Compound	Symmetry	Theory	Density of states within about 0.4 eV of the Fermi level [states/eV per atom]	Spin polarisation near the Fermi level [%]	Largest spin moment on one atom [μB]
Hf₃WFe₈	#156	DFT-PBEsol	1.176	-4.29	1.657